DFT results

crystal	system	theory	remark	Hill bulk modulus [GPa]	Hill shear modulus [GPa]
polar Pca2₁ phase of HfO2 with 3.12 cat.% Ca and 3.12 cat.% W	cell and ions relaxed to zero stress, single Hf30CaWO64 SQS cell	hybrid DFT (HSE06)	not checked against measurements	199	111